formula  space group  case  functional  γ_surf [J m⁻²]
La3Cu4Ge4 (lanthanum copper germanide)  Immm  (121) surface  DFT (r2SCAN)  1.1
Mn3FeCo4 intermetallic  P4/mmm  (111) surface  DFT (r2SCAN)  2.7
N9PS (120) surface  P21/c  -  r2SCAN+rVV10  0.1
NaLuCl4 (sodium lutetium chloride)  Pbcn  (110) surface  DFT (r2SCAN)  0.1
GeIn2N4Zn (210) surface  Pc  -  DFT (r2SCAN)  1.6
B2CNi2Tb (213) surface  I4/mmm  no spin  DFT (r2SCAN)  2.0
ZrTaN (zirconium tantalum nitride)  P4/nmm  (001) surface  DFT (r2SCAN)  1.8
SrCu2Al9 intermetallic  I41/amd  (001) surface  DFT (r2SCAN)  0.8
Zr5Sn3C (zirconium tin carbide)  P63/mcm  (21-30) surface  DFT (r2SCAN)  1.5
CeRhZn2 intermetallic  Cmcm  (110) surface  DFT (r2SCAN)  1.4
Cu2S2Se2SiZn (110) surface  Pmn21  -  DFT (r2SCAN)  0.3
SiC6P2H18Cl4  P21/c  (10-2) surface  r2SCAN+rVV10  0.1
CNSn2Zr4 (100) surface  Pmma  -  DFT (r2SCAN)  1.9
Y6InSi2 (yttrium indium silicide)  Immm  (121) surface  DFT (r2SCAN)  1.2
Ba8GaRh7F40 (barium gallium rhodium fluoride)  P-1  (-121) surface  DFT (r2SCAN)  0.5
Sc5O6 (scandium oxide)  C2/m  (10-1) surface  DFT (r2SCAN)  1.1